Simulation summary

Compound; Case; Method; Remark; Piezoelectric strain coefficient d33,f of a clamped thin film, normal to the film plane [pm/V]
In-substituted wurtzite AlN (8.33% cation-site substitution); (0001) film, εxx = εyy = +2%, single SQS cell (Al44In4N48), single ferroelectric domain; DFT-LDA; the same calculation in r2SCAN+rVV10 missed its lab check; 6.39